Simulation summary

1. hydroxylated (101) face of α-cristobalite SiO2 with 4.9 OH nm⁻² present as single silanols, band of the antisymmetric deformation of CH3 bonded to C (8 modes per cell) at the reacting site after the step O-SiMe3* + [AlMe2(OiPr)]2 → O-Al2Me3(OiPr)2* + SiMe4 (earlier: SiMe3(NMe2) binds at O-H and loses NMe2 as HNMe2), 1.6 nm² cell: GGA-PBEsol (remark: such values missed their lab check in r2SCAN+rVV10; the product may have lower forms) intensity-weighted mean harmonic frequency 1423 cm-1